DFT results

- monoclinic HfO2 in P21/c, Ca on Hf's site next to Nb on Hf's site, charge 0, spin 1/2, about C1 symmetry, nucleus: O with 3 Hf at 2.04 to 2.16 Å, 2.61 Å from the atom with the most spin: DD-PBE0 on HSE06 geometries (remark: this charge is never the stable one) isotropic ¹⁷O hyperfine coupling a -15.2 MHz, axial ¹⁷O hyperfine coupling b (A∥ = a + 2b) -16.3 MHz, quadrupole coupling eQVzz/h of ¹⁷O -1.67 MHz, net spin on the atom (in its Voronoi cell) 0.095 electrons